Computed values

Task: estimate the B3LYP result for rhombohedral Sr15SnC16N32 (R3m).
Answer: computed band gap in the presence of spin-orbit coupling 4.26 eV and ρ_calc 3.05 g/cm^3